PBE+D3 run on (110) chalcopyrite-type SnZnP2 surface, 7.9 Å thin film finished: electron affinity χ = 4.47 eV [experiment: SnZnP2 (chalcopyrite, I-42d): electron affinity = 4.25 eV]
revPBE+D3(BJ) run on ordered AlSe0.5S0.5, Vac_Se^{×} in a sheet, 36-atom host supercell (remark: doubtful) finished: electron affinity χ = 4.07 eV
DFT (r2SCAN) run on BN (Fmm2), sheet, 2 layers finished: electron affinity χ = 1.28 eV [experiment: BN (cubic, F-43m): electron affinity = -0.3 eV]
DFT-PBEsol run on (010) orthorhombic ZnGeN2 surface, 9.7 Å thin film finished: electron affinity χ = 4.54 eV
WC run on KAuS (Cmcm), (100) surface, 15.7 Å film finished: electron affinity χ = 2.31 eV
DFT (r2SCAN) run on LiF (Fm-3m), (110) surface, 7.2 Å film finished: electron affinity χ = 0.62 eV [experiment: LiF (Fm-3m): electron affinity = 1 eV (nanostructure, 15 nm nanocrystalline film on Si(001), not epitaxial, (e)]
SCAN run on (010) V2CdO6 surface (C2/m, monoclinic), 5.4 Å thin film finished: electron affinity χ = 4.98 eV
HSE06@PBE run on (10-10) wurtzite AlN surface (P6_3mc, hexagonal), 21.4 Å thin film finished: electron affinity χ = 2.45 eV [experiment: AlN (wurtzite, P63mc): electron affinity = 1.9 eV (298 K)]
DFT (r2SCAN) run on MgSnN2 (R3m), (11-20) surface, 6.7 Å film finished: electron affinity χ = 4.52 eV
HSE06@PBE run on (010) o-HfO2 surface (Pca2_1, orthorhombic), 15.1 Å thin film finished: electron affinity χ = 2.94 eV [experiment: HfO2 (phase not stated): electron affinity = 2.5 eV]
DFT (LDA) run on (100) Ga2InAs3 surface (Imm2, orthorhombic), 8.1 Å thin film finished: electron affinity χ = 4.19 eV
DFT (LDA) run on Zr2N2ClBr (R3m, rhombohedral), two-dimensional crystal, 3-layer-thick film (remark: doubtful) finished: electron affinity χ = 5.67 eV
DFT-PBE run on (11-20) ordered MgS0.5Se0.5 surface (R-3m, rhombohedral), 9.4 Å thin film finished: electron affinity χ = 3.75 eV
SCAN run on chalcopyrite CdSnAs2 (I-42d), (110) surface, 8.6 Å film finished: electron affinity χ = 4.35 eV [experiment: CdSnAs2 (I-42d): electron affinity = 4.9 eV]
DFT (r2SCAN) run on stishovite (SiO2), (110) facet, 15.0 Å thin film finished: electron affinity χ = 3.46 eV [experiment: SiO2 (amorphous): electron affinity = 0.9 eV (298 K)]
DFT-PBE run on (110) zinc-blende CdS surface (F-43m, cubic), 18.7 Å thin film finished: electron affinity χ = 4.66 eV [experiment: CdS (P63mc): electron affinity = 4.5 eV (approximate value)]